Computed values

Compound; Space group; Method; Remark; Result
Sm6Ni15As10; P63/m, No. 176; r²SCAN+rVV10; 4f moments left out; magnetic moment 0.00 μB per atom
NaInTe2; I4/mcm, No. 140; r²SCAN+rVV10 with the gap of HSE06, with independent particles; -; "film's extinction coefficient k at 248 nm 1.98; film's refractive index n at 248 nm 2.70"
Mg13GeO12; R-3m, No. 166; r²SCAN; -; "least plasma energy over polarisations 0.01 eV; ratio of the second-greatest to the greatest of the three principal plasma energies 1; share of sunlight that a flat surface absorbs 63 %; transmittance of daylight through a film 200 nm thick 9 %; plasmonic quality −ε1/ε2 at 555 nm 0.00; reflectance at 555 nm 25 %"
Ra3Ba3IrAu; R3; r²SCAN; -; magnetic moment 0.00 μB per atom
ErCl3; Pnnm; HSE06; 4f levels left out; calculated least direct gap 6.16 eV
K3In3Ge12Si8; Pm-3n; r²SCAN; -; bulk modulus 62 GPa
Hg3SeS2; P42/mnm, No. 136; r²SCAN+rVV10; -; volume 28.0 Å³ per atom
AlSiCN; Pmn21, No. 31; r²SCAN; -; "density 3.24 g/cm³; energy above competing phases 25 meV/atom; cohesive energy 6.11 eV/atom"